r2SCAN meta-GGA gives tetragonal Sn2OsZrHf in I4mm an E_f of -0.28 eV/atom.
r2SCAN+U predicts that rhombohedral Ga3FeBi4O12 in R3c has an E_f of -1.68 eV/atom.
r2SCAN meta-GGA predicts that tetragonal VAlZn2N4 in I-4 has an E_f of -0.85 eV/atom.
r2SCAN+rVV10 gives tetragonal Li2KSbTe4 in I-42m an E_f of -0.68 eV/atom.
r2SCAN meta-GGA gives Ti8GaGe2As in Pmm2 (no spin) an E_f of -0.60 eV/atom.
r2SCAN meta-GGA predicts that MgGa3Ru4(BO3)8 in R-3 has an E_f of -2.09 eV/atom.
r2SCAN meta-GGA gives oP10-chromium tetraboride an E_f of -0.27 eV/atom.
r2SCAN meta-GGA gives tetragonal Sn3InNi4TaHf3 in P-4m2 an E_f of -0.53 eV/atom.
r2SCAN+rVV10 predicts that CdTeI6 in R3 has an E_f of -0.34 eV/atom.
r2SCAN meta-GGA gives hexagonal CoVP in P-62m an E_f of -0.80 eV/atom.
r2SCAN+rVV10 gives Ta2ReP in I-42m an E_f of -0.51 eV/atom.
r2SCAN meta-GGA gives orthorhombic GeO2 (germanium dioxide) in Pbcn an E_f of -1.79 eV/atom. In the lab, GeO2 (phase not stated) shows a formation enthalpy of -128.6 kcal/mol (298 K).
r2SCAN+U gives orthorhombic VFeLiO4 in Pnma an E_f of -2.19 eV/atom.
r2SCAN meta-GGA gives monoclinic W2Zr5Y4C8 in C2/m an E_f of -0.63 eV/atom.
r2SCAN+rVV10 gives tetragonal BiTbTe in P4/nmm an E_f of -1.22 eV/atom.
r2SCAN meta-GGA gives rhombohedral Ti3MnO6 in R3 an E_f of -2.98 eV/atom.
HSE06 hybrid DFT predicts that triclinic K16B8O21 in P1 has an E_f of -2.05 eV/atom.
r2SCAN meta-GGA predicts that hexagonal Ti5C4As in P63/mmc has an E_f of -0.99 eV/atom.
r2SCAN meta-GGA predicts that trigonal Ir2CuO6 in P321 has an E_f of -0.77 eV/atom.
r2SCAN meta-GGA gives hexagonal Bi3NiLa5 in P-62m an E_f of -0.91 eV/atom.
r2SCAN meta-GGA gives tetragonal Li4OCl2 in I4/mmm an E_f of -2.02 eV/atom.
r2SCAN+U gives orthorhombic VCuO3 in Pnma an E_f of -1.74 eV/atom.
r2SCAN meta-GGA predicts that VFe3Co4 in Im-3m has an E_f of -0.13 eV/atom.
r2SCAN+rVV10 gives trigonal SnBeP2 in P-3m1 an E_f of -0.03 eV/atom.